DFT results

HSE06 run on C on Si's site near the interface of SiO2 on the polar faces of 4H-SiC, 1.4 Å into the 4H-SiC from interface 2, the C face, (000-1), of 4H-SiC against SiO2, at a site bonded to 4 C (remark: one site in one model; one charge is only metastable; includes a wider rearrangement of the stack; this method missed its lab check; includes rebonding) finished: E_vert(-2 → -1) − E_V in 4H-SiC = 1.15 eV, reorganisation energy released in charge state -1 after vertical charge transition from -2 = 2.17 eV, mass-weighted atomic displacement on charge capture or emission, ΔQ (-1/-2) = 10.5 amu^½ Å